Relaxed structures from a DFT study of an In dangling bond (backed by two P and one O) near the interface of HfO2 on In-terminated InP(001)

They can include metastable forms and reference structures, such as a clean host or a free molecule. Learned potentials proposed many of the starting structures, and made any amorphous part.

A reaction's end (H2Hf40In48O91P40, charge +1, net moment 1 μB), relaxed in r2SCAN:
221
Lattice="11.8136 0 0 0 11.8136 0 -0.8021 0.7051 27.9106" pbc="T T T"
In 9.261 5.436 0.135
O 1.089 1.873 0.236
In 11.654 8.745 0.231
In 5.448 9.084 0.172
In 8.583 0.536 0.663
In 2.733 0.06 0.841
In 11.618 3.488 0.837
P 7.005 4.669 1.409
P 9.984 7.5 1.625
P 4.045 7.581 1.637
P 7.164 10.505 1.606
P 4.198 1.892 1.732
P 1.461 5.043 1.819
P 1.118 10.32 1.85
P 10.214 1.741 2.154
In 5.575 6.104 3.042
In 5.65 0.221 3.116
In 8.604 9.036 3.15
In 2.688 3.34 3.239
In 11.542 6.228 3.236
In 8.189 3.517 3.307
In 2.705 8.969 3.313
In 11.683 11.821 3.421
H 9.856 1.973 3.509
P 7.062 7.567 4.584
P 1.254 1.727 4.68
P 7.059 1.697 4.686
P 4.206 4.718 4.728
P 10 4.704 4.666
P 10.008 10.484 4.744
P 4.179 10.575 4.652
P 1.167 7.625 4.811
In 11.48 3.152 6.137
In 5.631 9.047 6.131
In 2.698 0.233 6.179
In 8.568 0.219 6.179
In 5.598 3.185 6.203
In 2.676 6.13 6.215
In 8.524 6.158 6.177
In 11.508 9.088 6.275
P 1.14 4.644 7.61
P 7.107 10.516 7.622
P 4.129 1.72 7.668
P 10.05 1.666 7.659
P 7.077 4.654 7.677
P 4.141 7.625 7.672
P 10.012 7.587 7.672
P 1.193 10.596 7.677
In 8.561 3.147 9.124
In 2.608 3.199 9.113
In 11.5 6.111 9.133
In 5.624 12.009 9.062
In 5.58 6.122 9.172
In 2.627 9.074 9.157
In 8.562 9.053 9.167
In 11.511 12.013 9.203
P 4.141 10.584 10.548
P 7.087 1.628 10.57
P 1.16 1.75 10.626
P 10.036 4.618 10.583
P 4.018 4.69 10.639
P 1.127 7.6 10.632
P 7.094 7.569 10.64
P 10.085 10.448 10.678
In 5.523 3.106 11.944
In 5.589 9.104 12.02
In 2.676 12.067 12.009
In -0.255 3.278 12.127
In 8.57 6.036 12.101
In 8.547 11.922 12.055
In 2.515 6.153 12.208
In -0.336 8.931 12.295
P 10.009 1.696 13.422
P 6.981 4.532 13.424
P 4.1 7.729 13.532
P 1.311 10.558 13.493
P 4.153 1.67 13.578
P 7.039 10.505 13.572
P 9.983 7.351 13.731
P 0.955 4.801 13.771
In 2.825 3.452 14.745
In 11.362 11.876 14.7
In 8.306 2.902 14.822
In 5.609 6.142 14.78
In 8.396 8.896 14.996
In 2.953 9.397 15.081
In 5.752 12.117 15.06
O 10.178 10.199 15.176
O 3.984 5.089 15.604
In 11.013 6.021 15.773
O 7.208 1.503 15.923
O 9.485 4.326 15.862
O 7.076 7.179 15.879
O 4.455 10.645 16.021
H 2.12 8.95 16.514
O -0.404 7.949 16.741
O 2.505 3.094 16.798
O -0.191 11.823 16.767
O 0.944 5.654 17.134
Hf 10.705 9.868 17.054
O 8.598 9.052 17.153
Hf 3.123 5.128 17.433
O 5.038 1.169 17.612
O 6.969 3.631 17.686
Hf 8.9 4.104 17.752
O 6.796 11.248 17.781
O 9.098 2.061 17.896
O 10.246 5.77 17.908
O 2.975 7.133 17.861
Hf 7.165 7.413 17.862
O -0.017 2.803 17.975
Hf 4.813 10.871 17.958
Hf 7.088 1.53 18.131
Hf 3.366 2.026 18.247
Hf 0.958 7.555 18.246
O 5.797 8.819 18.27
O 9.731 11.137 18.313
Hf 10.914 1.077 18.379
O 4.369 3.862 18.366
O 5.441 6.317 18.359
O 0.586 9.552 18.36
O 2.911 11.791 18.444
Hf 0.057 4.548 18.784
O 7.824 5.614 18.918
Hf 8.086 10.188 19.019
O 2.023 4.864 19.212
Hf 5.969 4.566 19.433
Hf 4.228 7.675 19.428
O 8.482 7.991 19.394
O 9.905 4.14 19.56
O 3.969 9.789 19.558
O 0.438 11.897 19.633
Hf 1.856 10.438 19.703
O 6.278 2.588 19.837
O -0.234 6.868 19.893
O 7.698 12.273 19.89
Hf 9.496 6.342 19.993
O 2.131 8.186 19.977
O 3.066 2.475 20.177
O 10.361 1.473 20.501
O 4.125 5.633 20.514
O 6.799 9.814 20.638
O 9.496 10.141 20.602
O 4.969 12.114 20.685
O 0.279 4.068 20.784
Hf 2.291 4.324 21.161
Hf 10.947 11.463 21.263
Hf 6.726 1.385 21.385
Hf 10.181 3.281 21.399
O 4.847 8.005 21.392
O 0.53 9.888 21.376
Hf 4.973 10.22 21.439
O 6.463 4.973 21.479
O 2.81 11.09 21.56
O 9.251 5.198 21.683
Hf 0.973 7.796 21.74
Hf 3.325 1.258 21.779
O 8.209 2.719 22.046
Hf 8.232 9.88 22.122
O 1.934 2.695 22.321
Hf 5.004 6.139 22.326
O 1.826 5.988 22.385
O 8.262 7.954 22.481
O 4.945 2.062 22.565
O 6.734 11.396 22.608
O 0.435 12.259 22.621
O 9.703 11.186 22.877
O -0.481 7.703 22.97
O 2.264 8.757 23.047
O 3.874 4.54 23.078
Hf 7.825 4.569 23.144
O 11.123 3.361 23.201
Hf 1.611 10.689 23.341
O 4.625 10.188 23.426
O 6.539 6.064 23.83
O 2.65 0.817 23.915
Hf 0.698 2.089 23.864
O 4.056 6.821 24.12
O 9.113 5.863 24.248
O 6.47 3.315 24.301
O 8.083 9.801 24.266
Hf 4.512 2.995 24.402
Hf 2.279 5.638 24.422
O -0.032 9.982 24.394
Hf 8.101 7.693 24.461
Hf 6.306 10.848 24.595
O 8.896 3.338 24.653
O 2.167 3.547 24.712
O 10.974 0.8 24.849
O 0.241 5.836 24.773
O 6.055 8.45 24.758
Hf 3.755 8.805 24.786
Hf -0.076 7.974 24.934
Hf 9.9 10.744 24.861
O 5.336 0.928 25.014
Hf 10.468 4.578 25.035
O 2.494 10.37 25.181
O 2.012 7.548 25.347
O 7.963 11.999 25.275
O 9.828 8.512 25.406
Hf 7.621 2.111 25.555
O -0.045 3.032 25.713
Hf 5.551 6.566 25.699
O 4.834 4.68 25.881
Hf 3.5 12.047 25.875
O 4.902 10.394 26.051
O 3.691 2.375 26.36
O 7.416 6.786 26.362
O 1.494 1.007 26.56
Hf 1.789 3.223 26.714
O 4.267 7.822 26.672
Hf -0.711 1.212 26.754
O 2.186 5.163 26.801
O 10.413 11.08 26.89
O 10.028 4.988 26.951
O 9.201 1.847 27.079
O 0.216 8.166 27.078
O 6.633 2.471 27.299
In 2.002 7.133 27.563
In 4.955 3.63 27.781
O 3.471 11.527 27.842

A reaction's end (H2Hf40In48O91P40, charge +1, net moment 1 μB), relaxed in r2SCAN:
221
Lattice="11.8136 0 0 0 11.8136 0 -0.8021 0.7051 27.9106" pbc="T T T"
In 9.149 5.585 0.146
H 8.824 10.494 0.141
O 1.31 1.618 0.242
In 11.706 8.8 0.246
In 5.254 9.157 0.157
In 8.805 0.409 0.549
In 11.583 3.175 0.748
In 2.743 0.118 1.108
P 7.168 4.512 1.493
P 4.012 7.528 1.65
P 10.057 7.474 1.634
P 1.367 4.867 1.679
P 6.957 10.407 1.734
P 4.312 1.916 1.823
P 1.061 10.351 1.971
P 10.083 1.738 2.184
In 5.657 6.053 3
In 8.536 8.947 3.149
In 2.663 3.333 3.239
In 11.581 6.093 3.225
In 5.656 0.252 3.275
In 2.672 8.919 3.338
In 8.434 3.249 3.361
In 11.539 0.114 3.482
P 7.058 7.493 4.624
P 1.272 1.707 4.712
P 4.223 4.705 4.687
P 10.04 4.672 4.73
P 9.965 10.408 4.731
P 4.156 10.517 4.693
P 7.085 1.665 4.809
P 1.161 7.532 4.806
In 2.686 0.197 6.213
In 11.514 3.13 6.177
In 5.583 3.179 6.22
In 2.704 6.088 6.223
In 8.541 6.105 6.212
In 5.631 9.004 6.158
In 11.495 9.026 6.248
In 8.575 11.949 6.228
P 1.174 4.619 7.643
P 10.068 1.619 7.669
P 4.126 1.695 7.683
P 7.074 4.623 7.703
P 4.144 7.586 7.695
P 10.016 7.558 7.695
P 1.173 10.538 7.671
P 7.1 10.46 7.666
In 8.571 3.104 9.128
In 2.623 3.169 9.148
In 11.518 6.089 9.147
In 5.625 11.987 9.077
In 5.59 6.095 9.202
In 2.624 9.044 9.166
In 8.572 9.016 9.202
In 11.519 11.973 9.217
P 7.093 1.602 10.583
P 1.165 1.715 10.639
P 10.041 4.591 10.581
P 4.138 10.559 10.554
P 4.03 4.666 10.667
P 7.097 7.543 10.669
P 1.133 7.579 10.652
P 10.091 10.424 10.701
In 5.541 3.087 11.965
In 5.59 9.088 12.034
In 2.686 12.044 12.025
In -0.248 3.258 12.129
In 8.582 6.008 12.114
In 8.556 11.906 12.073
In 2.524 6.134 12.227
In -0.326 8.914 12.316
P 10.011 1.693 13.432
P 6.993 4.518 13.444
P 1.317 10.543 13.51
P 4.162 1.653 13.589
P 4.105 7.715 13.55
P 7.041 10.494 13.581
P 9.989 7.333 13.74
P 0.956 4.783 13.775
In 2.83 3.44 14.744
In 11.37 11.877 14.703
In 8.325 2.904 14.849
In 5.619 6.13 14.798
In 8.404 8.886 14.998
In 2.964 9.389 15.094
In 5.769 12.115 15.071
O 10.182 10.199 15.171
O 3.982 5.08 15.606
In 11.008 6.014 15.787
O 7.223 1.502 15.933
O 9.496 4.329 15.893
O 7.091 7.173 15.886
O 4.466 10.64 16.02
H 2.13 8.959 16.534
O -0.407 7.949 16.736
O 2.494 3.091 16.798
O -0.195 11.837 16.769
O 0.935 5.654 17.141
Hf 10.702 9.873 17.053
O 8.606 9.057 17.156
Hf 3.108 5.123 17.431
O 5.044 1.175 17.602
O 6.978 3.642 17.689
Hf 8.91 4.107 17.789
O 6.803 11.256 17.779
O 9.098 2.066 17.912
O 10.246 5.779 17.938
O 2.978 7.129 17.854
Hf 7.176 7.416 17.869
O -0.038 2.826 17.979
Hf 4.821 10.876 17.954
Hf 7.09 1.537 18.138
Hf 3.371 2.029 18.239
Hf 0.96 7.561 18.237
O 5.807 8.823 18.264
O 9.734 11.146 18.314
Hf 10.913 1.09 18.385
O 4.371 3.87 18.357
O 5.452 6.327 18.36
O 0.573 9.556 18.352
O 2.911 11.797 18.425
Hf 0.053 4.558 18.81
O 7.827 5.619 18.941
Hf 8.091 10.196 19.016
O 2.022 4.871 19.221
Hf 5.967 4.578 19.436
Hf 4.232 7.681 19.418
O 8.49 7.998 19.4
O 3.97 9.791 19.537
O 9.907 4.154 19.609
O 0.433 11.908 19.628
Hf 1.855 10.451 19.679
O 6.283 2.602 19.838
O -0.227 6.879 19.9
O 7.707 12.285 19.89
Hf 9.501 6.348 20.01
O 2.129 8.199 19.959
O 3.054 2.489 20.159
O 10.378 1.503 20.526
O 4.132 5.637 20.51
O 6.788 9.826 20.622
O 9.489 10.151 20.604
O 4.983 12.125 20.661
O 0.29 4.072 20.805
Hf 2.299 4.311 21.172
Hf 10.94 11.484 21.263
Hf 6.748 1.412 21.391
O 4.838 8.016 21.386
O 0.526 9.904 21.365
Hf 4.963 10.235 21.421
Hf 10.225 3.299 21.473
O 6.474 5.01 21.482
O 2.81 11.099 21.504
O 9.286 5.229 21.73
Hf 0.961 7.802 21.711
Hf 3.354 1.265 21.755
O 8.219 2.749 22.053
Hf 8.205 9.898 22.113
O 1.95 2.685 22.329
Hf 4.995 6.152 22.322
O 1.799 5.994 22.369
O 4.978 2.105 22.526
O 8.216 7.974 22.491
O 6.713 11.414 22.597
O 0.424 12.274 22.633
O 9.669 11.205 22.856
O -0.49 7.729 22.95
O 2.283 8.764 22.992
O 3.88 4.546 23.066
Hf 7.838 4.627 23.142
O -0.643 3.391 23.281
Hf 1.61 10.692 23.277
O 4.602 10.217 23.407
O 2.735 0.778 23.777
Hf 0.743 2.063 23.928
O 6.511 6.086 23.85
O 4.016 6.808 24.128
O 6.499 3.318 24.297
O 9.079 5.94 24.311
O 8.033 9.837 24.261
Hf 4.554 3.01 24.378
Hf 2.208 5.671 24.399
O -0.065 10.026 24.352
Hf 8.042 7.742 24.471
O 8.912 3.428 24.599
Hf 6.252 10.886 24.591
O 2.155 3.587 24.696
O 5.979 8.484 24.749
Hf 3.72 8.82 24.744
O 10.846 0.884 24.777
O 0.17 5.886 24.811
Hf 9.858 10.787 24.828
Hf -0.126 8.03 24.911
O 5.266 0.942 24.954
O 2.454 10.378 25.129
Hf 10.414 4.646 25.15
O 7.949 12.038 25.236
O 1.956 7.594 25.285
O 9.787 8.566 25.402
Hf 7.706 2.148 25.534
Hf 5.485 6.575 25.698
Hf 3.417 12.096 25.779
O -0.109 3.209 25.889
O 4.93 4.652 25.94
O 1.417 1.2 25.953
O 4.841 10.452 26.069
O 3.699 2.389 26.387
O 7.334 6.888 26.383
Hf -0.649 1.192 26.664
Hf 1.829 3.261 26.685
O 2.223 5.216 26.708
O 4.178 7.835 26.656
O 9.329 1.978 26.94
O 10.49 11.096 26.85
O 9.808 5.036 27.126
O 0.212 8.198 27.07
O 6.7 2.333 27.286
In 2.007 7.162 27.503
O 3.17 11.559 27.746
In 5.074 3.542 27.789

A reaction's end (H2Hf40In48O91P40, charge +1, net moment 1 μB), relaxed in r2SCAN:
221
Lattice="11.8136 0 0 0 11.8136 0 -0.8021 0.7051 27.9106" pbc="T T T"
In 5.521 8.808 0.029
In 9.13 5.588 0.146
O 1.149 1.831 0.235
In 11.734 8.781 0.262
In 8.831 0.854 0.712
In 2.843 11.783 0.828
In 11.692 3.4 0.856
H 6.917 10.147 0.867
P 7.151 4.549 1.498
P 10.061 7.486 1.633
P 4.218 1.901 1.715
P 4.004 7.545 1.669
P 1.455 5.052 1.783
P 1.088 10.416 1.899
P 7.506 10.92 1.942
P 10.234 2.015 2.329
In 5.658 6.119 3
In 5.646 0.374 3.246
In 2.71 3.376 3.228
In 8.692 9.017 3.223
In 11.599 6.202 3.293
In 2.695 8.996 3.306
In 8.421 3.38 3.435
In 11.625 0.202 3.45
P 7.088 7.59 4.594
P 1.322 1.784 4.728
P 4.264 4.744 4.696
P 4.19 10.599 4.653
P 7.076 1.753 4.829
P 10.052 4.785 4.786
P 1.197 7.65 4.836
P 10.082 10.511 4.773
In 5.651 9.084 6.135
In 8.595 0.212 6.214
In 2.739 0.261 6.207
In 11.534 3.197 6.178
In 2.73 6.147 6.202
In 8.548 6.223 6.237
In 5.608 3.257 6.264
In 11.56 9.123 6.312
P 1.198 4.686 7.637
P 10.086 1.684 7.667
P 4.153 1.755 7.704
P 7.1 4.71 7.723
P 4.171 7.649 7.676
P 10.045 7.647 7.716
P 7.125 10.525 7.652
P 1.236 10.63 7.708
In 2.63 3.223 9.147
In 8.588 3.164 9.126
In 11.533 6.143 9.144
In 5.647 12.034 9.079
In 5.595 6.162 9.206
In 2.658 9.091 9.171
In 8.579 9.083 9.21
In 11.533 12.038 9.222
P 7.114 1.651 10.58
P 1.176 1.772 10.647
P 10.06 4.641 10.58
P 1.151 7.627 10.649
P 4.165 10.602 10.561
P 4.038 4.718 10.663
P 7.108 7.598 10.672
P 10.106 10.48 10.703
In 5.542 3.124 11.949
In 5.597 9.124 12.045
In 2.689 12.077 12.014
In -0.247 3.299 12.134
In 8.583 6.045 12.103
In 8.562 11.946 12.074
In 2.525 6.17 12.224
In -0.325 8.948 12.307
P 10.023 1.72 13.437
P 6.994 4.546 13.431
P 4.106 7.742 13.549
P 1.32 10.574 13.501
P 4.167 1.682 13.573
P 7.051 10.526 13.584
P 9.99 7.361 13.731
P 0.96 4.818 13.779
In 2.823 3.449 14.731
In 11.369 11.89 14.705
In 8.31 2.913 14.826
In 5.607 6.142 14.787
In 8.398 8.9 14.991
In 2.945 9.402 15.087
In 5.75 12.128 15.062
O 10.182 10.209 15.167
O 3.977 5.085 15.601
In 10.998 6.022 15.77
O 7.208 1.514 15.92
O 9.482 4.34 15.871
O 7.082 7.176 15.879
O 4.448 10.652 16.008
H 2.121 8.972 16.533
O -0.414 7.95 16.729
O 2.483 3.083 16.785
O -0.192 11.828 16.77
Hf 10.696 9.873 17.046
O 0.917 5.647 17.131
O 8.594 9.058 17.147
Hf 3.09 5.114 17.417
O 5.022 1.17 17.591
O 6.955 3.638 17.677
Hf 8.887 4.113 17.759
O 2.952 7.119 17.846
O 6.781 11.25 17.759
O 9.084 2.07 17.895
O 10.229 5.782 17.923
Hf 7.155 7.413 17.859
Hf 4.798 10.871 17.943
O -0.044 2.812 17.966
Hf 7.075 1.531 18.116
Hf 3.351 2.02 18.235
Hf 0.937 7.551 18.239
O 4.348 3.859 18.35
O 5.782 8.819 18.251
O 9.714 11.148 18.294
Hf 10.898 1.082 18.375
O 5.432 6.317 18.354
O 0.559 9.546 18.359
O 2.894 11.787 18.43
Hf 0.033 4.549 18.788
O 7.808 5.615 18.925
Hf 8.074 10.193 18.997
O 2.001 4.851 19.205
Hf 5.951 4.557 19.416
Hf 4.21 7.666 19.406
O 8.471 7.993 19.385
O 3.945 9.777 19.531
O 9.884 4.144 19.569
O 0.42 11.896 19.625
Hf 1.836 10.437 19.69
O 6.258 2.579 19.819
O -0.249 6.869 19.902
O 7.683 12.267 19.869
Hf 9.474 6.345 20.004
O 2.113 8.178 19.963
O 3.051 2.466 20.169
O 10.344 1.475 20.496
O 4.096 5.612 20.497
O 6.79 9.801 20.615
O 9.483 10.143 20.581
O 4.951 12.101 20.653
O 0.262 4.055 20.783
Hf 2.278 4.3 21.149
Hf 10.927 11.465 21.254
Hf 6.71 1.376 21.367
Hf 10.172 3.28 21.408
O 4.837 7.98 21.364
O 0.5 9.878 21.368
Hf 4.958 10.208 21.391
O 6.443 4.949 21.461
O 2.779 11.084 21.533
O 9.233 5.192 21.696
Hf 0.947 7.787 21.717
Hf 3.3 1.239 21.772
O 8.192 2.704 22.038
Hf 8.223 9.86 22.096
O 1.908 2.676 22.311
Hf 4.978 6.107 22.296
O 1.78 5.966 22.375
O 8.263 7.926 22.451
O 4.932 2.025 22.553
O 6.736 11.392 22.575
O 0.419 12.262 22.604
O 9.689 11.164 22.871
O 3.845 4.501 23.05
O -0.495 7.668 22.963
O 2.269 8.763 22.993
Hf 7.816 4.547 23.137
O 11.087 3.353 23.22
Hf 1.572 10.684 23.324
O 4.613 10.181 23.36
O 6.516 6.034 23.807
O 2.656 0.799 23.9
Hf 0.663 2.095 23.859
O 4.005 6.771 24.083
O 8.051 9.769 24.231
O 6.449 3.29 24.271
O 9.084 5.843 24.295
Hf 4.493 2.961 24.382
Hf 2.204 5.613 24.392
Hf 8.055 7.676 24.428
O -0.066 9.944 24.374
Hf 6.286 10.835 24.548
O 8.865 3.33 24.646
O 2.144 3.518 24.707
O 6.003 8.406 24.693
Hf 3.712 8.789 24.688
O 11.022 0.762 24.849
O 0.151 5.786 24.829
Hf -0.136 7.942 24.926
Hf 9.87 10.72 24.859
O 5.372 0.913 25.014
O 2.456 10.344 25.147
Hf 10.375 4.562 25.184
O 7.975 11.953 25.243
O 1.944 7.517 25.266
O 9.776 8.496 25.401
Hf 7.59 2.058 25.515
Hf 5.492 6.529 25.639
O -0.066 3.036 25.749
O 4.842 4.639 25.887
O 4.846 10.342 25.921
Hf 3.508 11.995 25.871
O 3.707 2.339 26.349
O 7.342 6.803 26.34
O 1.527 0.961 26.57
O 4.156 7.751 26.597
Hf 1.814 3.195 26.715
Hf -0.667 1.167 26.755
O 2.172 5.143 26.786
O 9.258 1.868 26.943
O 10.406 11.056 26.886
O 9.837 5.03 27.132
O 0.22 8.171 27.068
O 6.684 2.467 27.279
In 2.003 7.122 27.53
In 5.004 3.602 27.778
O 3.565 11.421 27.828

A reaction's end (H2Hf40In48O91P40, charge +1, net moment 1 μB), relaxed in HSE06:
221
Lattice="11.8136 0 0 0 11.8136 0 -0.8021 0.7051 27.9106" pbc="T T T"
O 1.32 1.627 0.24
In 9.146 5.593 0.16
In 5.247 9.192 0.176
H 8.733 10.536 0.238
In 11.732 8.815 0.26
In 8.833 0.453 0.56
In 11.604 3.196 0.773
In 2.752 0.135 1.123
P 7.182 4.508 1.517
P 4.026 7.53 1.644
P 10.085 7.473 1.641
P 1.389 4.867 1.708
P 4.33 1.915 1.844
P 6.948 10.379 1.782
P 1.081 10.361 1.988
P 10.109 1.753 2.203
In 5.666 6.056 3.006
In 11.595 6.091 3.24
In 8.562 8.929 3.163
In 5.663 0.251 3.298
In 2.678 3.327 3.26
In 2.69 8.917 3.339
In 8.45 3.252 3.377
In 11.55 0.113 3.495
P 7.069 7.489 4.632
P 1.281 1.702 4.725
P 4.237 4.706 4.695
P 10.053 4.672 4.742
P 9.976 10.408 4.739
P 4.163 10.515 4.703
P 7.1 1.666 4.816
P 1.178 7.535 4.807
In 2.694 0.189 6.219
In 11.526 3.129 6.183
In 5.596 3.177 6.223
In 2.714 6.088 6.224
In 8.55 6.1 6.216
In 5.641 9.003 6.16
In 11.508 9.023 6.248
In 8.584 11.948 6.233
P 1.185 4.619 7.643
P 10.078 1.617 7.669
P 4.135 1.692 7.679
P 7.085 4.618 7.704
P 4.154 7.585 7.692
P 10.027 7.555 7.691
P 1.181 10.533 7.673
P 7.108 10.459 7.666
In 8.581 3.101 9.126
In 2.632 3.165 9.14
In 11.523 6.084 9.143
In 5.629 11.984 9.072
In 5.599 6.093 9.193
In 2.633 9.04 9.162
In 8.582 9.012 9.192
In 11.527 11.968 9.209
P 4.142 10.556 10.549
P 7.099 1.6 10.571
P 1.17 1.711 10.626
P 10.051 4.587 10.579
P 1.139 7.575 10.643
P 4.039 4.665 10.651
P 7.111 7.537 10.656
P 10.1 10.418 10.69
In 5.549 3.089 11.945
In 5.6 9.079 12.013
In 8.563 11.902 12.05
In 2.685 12.042 12.012
In -0.24 3.247 12.121
In 8.589 6.003 12.105
In 2.53 6.127 12.207
In -0.318 8.907 12.302
P 10.011 1.682 13.418
P 6.995 4.516 13.428
P 4.112 7.71 13.521
P 1.314 10.545 13.497
P 4.167 1.657 13.56
P 7.056 10.482 13.555
P 9.992 7.33 13.734
P 0.972 4.774 13.756
In 2.846 3.438 14.732
In 11.356 11.86 14.695
In 8.321 2.894 14.829
In 5.615 6.127 14.777
In 8.405 8.882 14.992
In 5.778 12.109 15.02
In 2.98 9.396 15.057
O 10.181 10.183 15.167
O 3.985 5.082 15.597
In 10.999 6.013 15.783
O 7.192 1.513 15.911
O 9.479 4.316 15.88
O 7.065 7.17 15.879
O 4.47 10.663 15.988
H 2.173 8.938 16.502
O -0.416 7.941 16.738
O 2.503 3.083 16.781
O -0.226 11.837 16.755
Hf 10.697 9.869 17.049
O 0.925 5.649 17.132
O 8.592 9.057 17.143
Hf 3.085 5.113 17.413
O 5.034 1.169 17.624
O 6.973 3.635 17.703
Hf 8.905 4.098 17.777
O 6.79 11.256 17.783
O 9.083 2.058 17.903
O 10.246 5.758 17.919
O 2.968 7.112 17.86
Hf 7.165 7.426 17.86
Hf 4.811 10.874 17.93
O -0.055 2.815 17.975
Hf 7.072 1.536 18.135
Hf 3.367 2.033 18.243
Hf 0.952 7.558 18.233
O 5.788 8.829 18.249
O 0.587 9.554 18.327
O 9.729 11.131 18.314
Hf 10.891 1.084 18.381
O 4.362 3.881 18.351
O 5.46 6.343 18.398
O 2.907 11.799 18.421
Hf 0.047 4.548 18.801
O 7.83 5.62 18.914
Hf 8.078 10.203 19.025
O 2.014 4.849 19.206
Hf 5.963 4.576 19.431
Hf 4.221 7.686 19.417
O 8.483 7.996 19.39
O 3.964 9.798 19.533
O 9.901 4.155 19.599
O 0.411 11.893 19.622
Hf 1.846 10.455 19.675
O 6.269 2.601 19.843
O -0.236 6.871 19.882
O 7.688 12.29 19.886
Hf 9.494 6.339 19.988
O 2.117 8.205 19.953
O 3.049 2.482 20.163
O 10.373 1.501 20.527
O 4.111 5.627 20.525
O 6.779 9.83 20.634
O 9.466 10.166 20.612
O 4.978 12.129 20.701
O 0.283 4.07 20.794
Hf 2.291 4.31 21.161
Hf 10.932 11.483 21.265
Hf 6.735 1.416 21.394
O 4.826 8.012 21.377
O 0.524 9.906 21.364
Hf 4.951 10.231 21.422
Hf 10.219 3.304 21.468
O 6.468 5.023 21.478
O 2.804 11.103 21.504
O 9.279 5.232 21.717
Hf 0.971 7.808 21.718
Hf 3.351 1.27 21.77
O 8.213 2.76 22.054
Hf 8.194 9.907 22.131
O 1.951 2.694 22.332
Hf 4.988 6.15 22.324
O 1.8 5.992 22.367
O 4.97 2.118 22.541
O 8.2 7.989 22.516
O 6.72 11.424 22.612
O 0.417 12.276 22.631
O 9.675 11.184 22.868
O -0.468 7.737 22.963
O 2.283 8.771 22.989
O 3.884 4.554 23.093
Hf 7.836 4.632 23.14
O -0.651 3.386 23.273
Hf 1.6 10.694 23.276
O 4.618 10.202 23.412
O 2.717 0.773 23.776
Hf 0.736 2.068 23.922
O 6.504 6.083 23.855
O 4.013 6.811 24.133
O 6.506 3.314 24.312
O 9.071 5.941 24.316
O 8.021 9.846 24.282
Hf 4.561 3.021 24.394
Hf 2.201 5.677 24.399
O -0.064 10.03 24.369
Hf 8.037 7.748 24.486
O 8.913 3.441 24.604
Hf 6.243 10.9 24.603
O 2.148 3.593 24.696
O 10.846 0.878 24.786
O 0.16 5.892 24.825
O 5.977 8.475 24.775
Hf 3.721 8.819 24.754
Hf 9.856 10.788 24.842
Hf -0.123 8.038 24.923
O 5.24 0.939 24.959
O 2.458 10.382 25.122
Hf 10.407 4.656 25.169
O 7.938 12.049 25.248
O 1.952 7.597 25.279
O 9.786 8.575 25.402
Hf 7.721 2.159 25.546
Hf 5.483 6.573 25.702
Hf 3.402 12.099 25.782
O -0.113 3.209 25.883
O 1.414 1.212 25.951
O 4.938 4.649 25.973
O 4.833 10.453 26.085
O 3.693 2.397 26.396
O 7.33 6.88 26.399
Hf -0.641 1.2 26.665
Hf 1.827 3.27 26.676
O 2.212 5.226 26.707
O 4.165 7.82 26.652
O 9.337 1.986 26.947
O 10.491 11.104 26.869
O 0.229 8.211 27.085
O 9.812 5.04 27.155
O 6.71 2.342 27.3
In 2.019 7.167 27.498
In 5.086 3.54 27.806
O 3.159 11.572 27.754
